Simulation summary

amorphous In-Zn oxide (In:Zn = 2:1), O atom (bonded to 3 In at 2.07 to 2.20 Å), defect-free, quenched sample 5 by LAK on r²SCAN geometries (remark: such values missed their lab check; a learned potential made the glass; the sign means little, as η is near 1) -> ¹⁷O quadrupole coupling C_Q (eQV_zz/h) 3.04 MHz
hydroxylated m-HfO<sub>2</sub>(-111) with 2.3 terminal and 2.3 bridging OH groups per nm², band of the C-C stretch of CH bonded to two C and Ru (mixed with the bend of CH bonded to two C and Ru; 3 modes per cell) at the reacting site after the step O-H* + Ru(EtCp)(dmpd) → O-Ru(EtCp)* + Hdmpd (dmpd = 2,4-dimethylpentadienyl), 1.3 nm² supercell by rev-vdW-DF2 (remark: not checked against measurements; the product may have lower forms) -> infrared intensity per cell for polarization perpendicular to the surface 1.1 km/mol
GaN with SiO<sub>2</sub> films on its polar faces, Ga atom (bonded to 3 N at 1.86 Å; 2.4 Å from the defect's centre; 3.2 Å into the GaN from the interface at the Ga face (0001) of GaN) at an N vacancy (charge +3; 3.9 Å into the GaN from the interface at the Ga face (0001) of GaN) in a stack by HSE06 ΔSCF (remark: atoms' shifts narrowly missed their lab check; one small model of the interface; an unsure alignment) -> ΔE<sub>B</sub>(Ga 2p) relative to the same atom in the defect-free system 2.06 eV
N dangling bond (two Si back-bonds) carrying added H in the interface region of Si<sub>3</sub>N<sub>4</sub> on polar Al<sub>0.25</sub>Ga<sub>0.75</sub>N, 2.8 Å deep in a-Si<sub>3</sub>N<sub>4</sub> beyond interface no. 1 (metal-polar Al<sub>0.25</sub>Ga<sub>0.75</sub>N(0001)) by hybrid DFT (HSE06) (remark: one site in one model; a metastable level; the glass itself may hold the carrier; a lower structure may be missing; the carrier is trapped on other atoms nearby; this method missed its lab check) -> defect transition level (+1/0) above E<sub>V</sub> of Al<sub>0.25</sub>Ga<sub>0.75</sub>N 0.76 eV
gaseous n-C6H14, name: hexane by G0W0@ωB97X-D3(BJ)//ωB97X-D3(BJ) -> binding energy of occupied level 1 counted down from the HOMO, degenerate levels counted once 11.2 eV, binding energy of occupied level 2 counted down from the HOMO, degenerate levels counted once 11.8 eV, binding energy of occupied level 3 counted down from the HOMO, degenerate levels counted once 11.8 eV, binding energy of occupied level 4 counted down from the HOMO, degenerate levels counted once 12.0 eV, binding energy of occupied level 5 counted down from the HOMO, degenerate levels counted once 12.4 eV, binding energy of occupied level 6 counted down from the HOMO, degenerate levels counted once 12.9 eV
low-density amorphous structure of InGaZnO<sub>4</sub> at 5.24 grams per cubic centimetre, O atom (bonded to 3 In and 1 Zn; 2.74 Å from the defect) at an O vacancy with one H 2.5 Å away (charge -1; as H on metal; the missing O was bonded to 2 In and 2 Zn; the metals nearest to the vacant site are In at 1.7 Å, Zn at 1.8 Å, In at 2.1 Å, Zn at 2.3 Å and Ga at 3.4 Å) by HSE06 on r²SCAN geometries (remark: such values missed their lab check; a learned potential made the glass; it may ionize in a larger cell; metals trap two of the electrons, and in HSE06 such forms are almost never as stable as charge +1) -> ¹⁷O quadrupole coupling C_Q (eQV_zz/h) 1.92 MHz
reaction Ru(CH2CHCH2)2(cod)* → Ru(CH2CHCH2)(cod)* + CH2CHCH2* on Ru(0001) precovered with 7.5 O per nm², 1.59 nm² cell, cod: 1,5-cyclooctadiene by RPBE//rev-vdW-DF2 (remark: any barrier to entering the layer is left out; the saddle is mainly another motion than the bond's breaking) -> transition-state energy relative to the gas-phase reactant 1.29 eV
O vacancy near the SiO<sub>2</sub>/polar-Al<sub>0.25</sub>Ga<sub>0.75</sub>N interfaces, 4.1 Å deep in a-SiO<sub>2</sub> on N-face Al<sub>0.25</sub>Ga<sub>0.75</sub>N (000-1), interface 2, 2 Si neighbours by hybrid DFT (HSE06) (remark: one site in one model; this method missed its lab check; includes rebonding) -> offset ΔQ of the potential energy minima in the configuration coordinate diagram, +2/0 8.3 amu^½ Å
Si (space group Fd-3m), S dopant on the Si lattice site at the positive (interstitial) Frank partial, Burgers vector 1/3⟨111⟩, line along ⟨110⟩, fault plane (111), core structure: 5/7 ring, with every atom fourfold, one defect per 15.4 Å of line by DFT (r2SCAN) -> nearest-neighbor distance of S at the dislocation core, charge state 0 2.20 Å, Löwdin charge on S at the dislocation core in charge state 0 -0.21 e, lowest-energy site to core center distance (q = 0) 0.6 Å, excess Voronoi volume of its most stable site in the clean dislocation core, for charge state 0 -2.9 %
HfZrO<sub>4</sub> (hafnium zirconium oxide) (space group P2<sub>1</sub>), lithium interstitial (Li<sub>i</sub>), ordered alloy, at the chemical-potential limit that minimizes the defect formation energy, μ_Li = -0.61 eV referenced to the element by r²SCAN with HSE06 band edges (remark: a lower state may be missing; not checked against measurements) -> formation energy in the +1 charge state with the Fermi level at the valence band maximum -2.80 eV, formation energy with the Fermi level at midgap 0.05 eV
N ingress at the Si-terminated (10-12) face of TaSi<sub>2</sub>, N overlayer of areal density 9.8 nm⁻² (10 atoms per cell), most weakly held atom penetrating from its optimal site on the surface to its optimal site no more than 2.15 Å beneath it, remainder left adsorbed by rev-vdW-DF2 (remark: not checked against measurements; the layer reconstructs the surface, and other reconstructions may be lower; the saddle leads to a state with a displaced host atom) -> attempt frequency ν<sub>0</sub> (T = 300 °C) 7.3e+12 s⁻¹
Si<sub>0.5</sub>Ge<sub>0.5</sub>(100)-(2×1):H (one H per dimer atom), etch step H2O2(g) → H2O (near the surface, with no covalent bond to it) + O (on the site's neighbour Si and a further Si), with the surface's Si-Si parted (the first reaction of H2O2 near the Ge-Si back bond of (*Ge)(*Si)(*SiH)GeH), near the site: one Si that starts bonded to Si at 2.34, Si at 2.36, Si at 2.39 and Ge at 2.40 Å, 1.22 nm² cell by transition-state theory on HSE06-D3(BJ)//r²SCAN+rVV10 (remark: r2SCAN+rVV10 missed its lab check on barriers; another bond may react more easily; one random arrangement of the alloy) -> log₁₀[r(1 Torr, 25 °C)/s⁻¹] for reaction from the gas phase (r per free site) -12.7, log₁₀[r(1 Torr, 250 °C)/s⁻¹] for reaction from the gas phase (r per free site) -6.3, log₁₀[r(1 Torr, 600 °C)/s⁻¹] for reaction from the gas phase (r per free site) -2.7, log₁₀ of the surface reaction rate constant k (s⁻¹) from the adsorbed state at 25 °C -6.7, log₁₀ of the surface reaction rate constant k (s⁻¹) from the adsorbed state at 250 °C 1.2, log₁₀ of the surface reaction rate constant k (s⁻¹) from the adsorbed state at 600 °C 5.5
clean Ir(111), band of the umbrella of CH3 bonded to N (mixed with the antisymmetric deformation of CH3 bonded to Si; 2 modes per cell) at the reacting site before the step SiMe3* → SiMe2* + Me* (earlier: SiMe3(NMe2) dissociates at its bond to NMe2), 1.0 nm² supercell by rev-vdW-DF2 (remark: not checked against measurements) -> infrared intensity per cell for polarization perpendicular to the surface 3.5 km/mol
ZnTe (F-43m) with Al on 6.25% of the Zn sites (1.1×10²¹ cm⁻³), periodic array of neutral dopants, at the undoped r2SCAN+rVV10 lattice, no spin-orbit coupling by LAK on r²SCAN geometries (remark: not checked against measurements; the sampled k-points may miss some valleys) -> E<sub>F</sub> relative to the CB edge 0.533 eV
3C-SiC (space group F-43m), Ti on C's site, charge +1, 1 unpaired electron, Ti relaxed off the site, like an interstitial beside a vacancy, no free-carrier scattering by PBEsol (partly with r²SCAN force constants) + T-matrix and Boltzmann transport (remark: the same calculation in r2SCAN missed its lab check on dopants that give free carriers; the defect's scattering is probably a little low; leaves out scattering by the defect's spin or reorientation; may not be converged in the phonon mesh; rough, as it's largely extrapolated to long waves; from a small supercell, whose images affect the defect strongly; sensitive to a small gap between the defect's levels) -> lattice thermal conductivity (LTC) with 1 × 10^21 defects/cm^3 at T = 300 K 69.7 W/mK
amorphous In-Ga-Zn oxide (In:Ga:Zn = 1:4:1), Ga atom (bonded to 5 O; 3.30 Å from the defect) at interstitial H (charge -1; as a hydroxyl; nearest metals Ga at 2.4 Å, In at 2.7 Å, Ga at 3.0 Å, Ga at 3.3 Å and Ga at 3.4 Å) by HSE06 on r²SCAN geometries (remark: such values missed their lab check; a learned potential made the glass; metals trap two of the electrons, and in HSE06 such forms are almost never as stable as charge +1; includes a lasting rearrangement of the glass) -> C_Q(⁷¹Ga) -15.4 MHz
wurtzite GaN, substitutional germanium on the gallium site paired with substitutional fluorine on the nitrogen site (Ge<sub>Ga</sub>–F<sub>N</sub>), spin magnetic moments of 0 and 1 μB in charge states +3 and +2, respectively by HISS (remark: one charge is never the lowest (negative U); the pair isn't bound at some charges) -> generalized coordinate change ΔQ, charge states +3/+2 4.10 amu^½ Å, largest atomic displacement between the +3 and +2 charge states 0.82 Å
β-Si3N4 (space group P63/m), Mg on Si's site next to interstitial H, net spin 1 μB at charge 0 and 0 μB at charge -1, in a metastable form at charge -1 by DD-r²SCAN + one-dimensional multiphonon theory with HSE06 coupling (remark: from an extrapolated curve; near or past the s-wave limit, so it only shows fast capture; such values missed their lab check badly, and real capture can be far faster) -> direct NMP hole capture cross section, 300 K, charge state -1 2.5e-14 cm²
(01-12) SiO<sub>2</sub> surface (space group P3<sub>1</sub>21), α-quartz structure, 16.0 Å slab, relaxed in the 1×1 cell, cut between atomic planes 0.23 Å apart, with O outermost on one side and Si on the other, on the side cut with O outermost, for the O atom 0.32 Å below the outermost atom by DFT (r2SCAN) (remark: a lower magnetic state may have been missed; may depend on the slab's thickness; the slab may have begun to change phase, so it may depend on the thickness; the clean faces are a reconstruction, which may need heat to form; the indices depend on the axes' setting, which may be turned 180° about c from the usual one) -> z − z<sub>bulk</sub> (z along the outward surface normal) 0.16 Å, in-plane shift Δr<sub>∥</sub> from the bulk lattice site 0.73 Å, Bader charge -1.62 e, d<sub>min</sub>(O-Si) 1.614 Å
LaF3(0001), ligand transfer F* + MoO2Cl2 → Cl* + MoO2FCl, which hands Cl to a top La atom (originally bonded to 9 F), 1.33 nm² cell by r²SCAN+rVV10 (remark: not checked against measurements; other bonds change too) -> energy change of reaction, separated reactants to products after desorption -0.07 eV, E(adsorbed products) − E(separated reactants) -1.40 eV, desorption energy of the volatile product 1.33 eV
bare (010) surface of β-Ga<sub>2</sub>O<sub>3</sub>, reaction Ga* + Hacac(g) → Ga(acac)* + H* (on O) at a top Ga atom (originally bonded to 3 O), surface unit cell of 1.37 nm² by HSE06-D3(BJ)//r²SCAN+rVV10 (remark: not checked against measurements; the surface is metastable, as it has a lower form) -> ligand uptake energy (negative = exothermic) -3.82 eV
amorphous In-Ga-Zn oxide (In:Ga:Zn = 4:1:1), O atom (of a hydroxyl; neighbours Ga at 1.92 Å (which has 5 O), In at 2.08 Å (5 O); H at 0.980 Å; 0.98 Å from the defect) at interstitial H (charge +1; as a hydroxyl; nearest metals Zn at 2.3 Å, Ga at 2.5 Å, In at 2.6 Å, In at 3.4 Å and In at 3.4 Å), 1 eV broadening, energy scale calibrated to ZnO's measured peak by r²SCAN with half a core hole (remark: such values missed their lab check; a learned potential made the glass; includes a lasting rearrangement of the glass) -> X-ray absorption onset E<sub>onset</sub> at the O K edge (0.25 Mb criterion) 533.37 eV, intensity-weighted mean energy of the O K-edge absorption (528–548 eV) 540.12 eV, O K-edge XANES peak energy (peak 1 of 2) 536.0 eV, energy of the 2nd of 2 maxima in the oxygen K-edge X-ray absorption spectrum 538.9 eV
B4 ZnO, vacancy on the zinc sublattice paired with substitutional sulfur on the oxygen site (V<sub>Zn</sub>–S<sub>O</sub>), charge -1, spin 1/2, about Cs symmetry, nucleus: O with 4 Zn at 1.96 to 1.98 Å, 3.48 Å from the atom with the most spin, mean of 2 alike by PBEsol on HSE06 geometries (remark: this charge is never the stable one) -> isotropic hyperfine interaction with the oxygen-17 nucleus -1.29 MHz, anisotropic ¹⁷O hyperfine coupling constant b (A∥ = a + 2b) -2.70 MHz, electric quadrupole interaction constant eQV_zz/h of O-17 -0.54 MHz, net unpaired spin inside the atomic Voronoi polyhedron 0.016 electrons
hydroxyl-terminated alpha-Al<sub>2</sub>O<sub>3</sub>(1-102) with 4.1 terminal and 4.1 bridging OH groups per square nanometer, C atom (in C2H6Al; bonded to 3 H and Al) of reacted AlMe3 (split into C2H6Al (on Al and O) and CH3 (on Al)), 0.82 nm⁻² coverage by r²SCAN on r²SCAN+rVV10 geometries (remark: other products may be lower) -> C Bader charge (ground state) -0.67 e, Bader atomic charge q(C) in the core-hole final state, hole charge counted -1.37 e, core-hole-induced increase in the adsorbate's Bader electron count (overestimates CT) 0.14